Crystal, Symmetry, System, Functional, Remark, Result
rhombohedral SrBi2SnO6, R3, -1.6% equibiaxial strain in (10-10), hybrid DFT (HSE06), -, computed minimum direct band gap 4.411 eV; E_strain -15.28 meV/atom; average in-plane stress (σxx + σyy)/2 (tensile > 0) 0.302 GPa
cubic NaBaHgBi, F-43m, -, PET-OMAD-S (machine-learned potential), -, atomic volume 32.2 Å3/atom
cubic Pd3Ge, Fm-3m, -, PBEsol+DMFT, -, largest long-lived d-shell local moment in the paramagnetic state 0.017 Bohr magnetons; largest instantaneous d-shell magnetic moment 0.725 Bohr magnetons; quasiparticle mass enhancement 1.038
β-MgMoO4, -, +3% axial strain in the [100] direction, DFT (r2SCAN), doubtful, hole conductivity effective mass (directional harmonic mean) 5.772 m₀